Calculated properties

B2 PtSc (Pm-3m) by r²SCAN -> bulk modulus B 151 GPa
Ti2Ni2SrO7 (Fmm2) by r2SCAN+U -> average Bader charge of Sr 1.65 e, average Bader charge of Ni 1.31 e, average Bader charge of Ti 2.35 e, average Bader charge of O -1.28 e
VTi3S6 (P-31c) by r²SCAN -> bulk modulus B 76 GPa
Ba2AuO2Br (R-3m) by r2SCAN+rVV10 -> ab-plane effective electron mass 0.50 m_e, electron effective mass along the c axis 3.1 m_e
Bi2CrS4 (C2/m) by r²SCAN -> formation energy per atom -0.5 eV atom⁻¹
C8H13NO2 (P21) by r2SCAN+rVV10 -> bulk-to-shear modulus ratio 2.00, longitudinal acoustic velocity 3.77 km s⁻¹, shear-wave speed c_s 2.07 km s⁻¹, mean sound speed 2.30 km s⁻¹, T_D 340 K, minimum lattice thermal conductivity κ_min 1.1 W/(m·K)
Fe2YSiC (Cmcm) by r²SCAN -> C11 224 GPa, C12 106 GPa, C13 116 GPa, C22 256 GPa, C23 41.9 GPa, C33 276 GPa
PaYNa2S4 (P2/m) by r²SCAN -> N_4d(E_F) of Y in states/(eV·Y atom) 0.16, N_6d(E_F) of Pa in states/(eV·Pa atom) 0.35, N_5f(E_F) of Pa in states/(eV·Pa atom) 0.94, N_3p(E_F) of S in states/(eV·S atom) 0.023
MgPdZn2Ga (Cmcm) by r²SCAN -> Bader volume averaged over Mg sites 6.4 Å³, Bader volume averaged over Pd sites 22.1 Å³, Bader volume averaged over Zn sites 15.6 Å³, Bader volume averaged over Ga sites 20.4 Å³
ZnCdMg14O16 (Pmmm) by r²SCAN -> a-axis hole effective mass 0.49 m_e, effective mass of holes in the b direction 0.52 m_e
VO2F (Pnma) by r2SCAN+rVV10 -> m_e* 4.80 m_e
GaCuNiMn (F-43m) by r²SCAN -> volume-normalised absorption cross-section of a small spherical particle in water over 400–700 nm 22 μm²/μm³, volume-normalised absorption cross-section of a small spherical particle in water over 700–1350 nm 6.9 μm²/μm³